Simulation summary

VTaC₂ in P3̄m1, no. 164
functional: r2SCAN
DOS within ~0.2 eV of EF: 0.507 states/eV per atom
Fermi-surface average of vF: 3.602 10⁵ m/s
Hill-averaged shear modulus GH: 185.3 GPa
E_VRH: 459.8 GPa
second-order elastic constant C11: 523.5 GPa
second-order elastic constant C12: 111.6 GPa

hexagonal Ag₂O
functional: PBE
DOS within ~0.2 eV of EF: 0.635 states/eV per atom
Fermi-surface average of vF: 3.801 10⁵ m/s